transition-state theory on ωB97M-V//r2SCAN+rVV10 run on β-Si3N4(0001) with 6.0 OH and 6.0 NH per nm², carrying the product of O-H* + MoCp2H2 → O-MoH(C5H5)2* + H2, H2 adsorbed, 1.50 nm² cell, gas at 10 Pa (remark: not checked against measurements; the slab has a lower form) finished: common logarithm of the fraction of sites occupied by the intact molecule at equilibrium at 250 °C, disregarding reactions = -7.3
transition-state theory on optB88-vdW//r2SCAN+rVV10 run on bare Ru(0001), reaction HfCp(NMe2)3 → Hf(C5H5)(NMe2)2* + NMe2* (HfCp(NMe2)3 = (cyclopentadienyl)tris(dimethylamido)hafnium) at a full inhibitor layer of octylphosphonic acid (bound by OctPO3H2 → PC8H18O3* + ½ H2; 5.7 per nm²), 1.57 nm² cell, gas at 10 Pa (remark: not checked against measurements; a surface atom is drawn up, over an unknown barrier; from a constrained structure, not a true saddle; with estimated vibrations) finished: log10 k_fwd (k_fwd in s⁻¹, adsorbed reactant) at 250 °C = -87.7
transition-state theory on r2SCAN+rVV10 run on clean W(110), reaction [C6H5N]H* + MoOCl4 → [C6H5N]MoCl4(OH)* at a full inhibitor layer of aniline (bound by aniline → C6H6N* + ½ H2; 2.7 per nm²), at a gas pressure of 10 Pa, in a 1.48 nm² simulation cell (remark: not checked against measurements; with estimated vibrations) finished: activation energy for reaction out of the adsorbed state from the Arrhenius equation at 400 °C = 0.94 eV, log10 A (s⁻¹), reaction from the adsorbed state, 400 °C = 13.2, log10 k_fwd (k_fwd in s⁻¹, adsorbed reactant) at 400 °C = 6.2, log10 kr (reverse reaction, kr in s⁻¹) at 400 °C = 12.4, log10 of the site-normalized forward reaction rate in s⁻¹ at 400 °C, treating the reaction as irreversible = 4.1
transition-state theory on ωB97M-V//r2SCAN+rVV10 run on low-cristobalite SiO2(101) carrying 4.9 single (non-geminal) silanols per nm², reaction O-H* + Ru(tmm)(CO)3 → O-Ru(CO)3(tmm·H)* (Ru(tmm)(CO)3 = tricarbonyl(trimethylenemethane)ruthenium), at a gas pressure of 10 Pa, in a 1.63 nm² simulation cell (remark: r2SCAN+rVV10 missed its lab check on sticking probabilities; the product can fall back, so it assumes a further step that takes 1 s; the saddle may be that of another motion) finished: base-10 logarithm of the per-site net rate in s⁻¹ at 150 °C, assuming no competing reactions = -10.4, base-10 logarithm of the per-site net rate in s⁻¹ at 250 °C, assuming no competing reactions = -8.7, base-10 logarithm of the per-site net rate in s⁻¹ at 350 °C, assuming no competing reactions = -8.8, base-10 logarithm of the per-site net rate in s⁻¹ at 450 °C, assuming no competing reactions = -9.4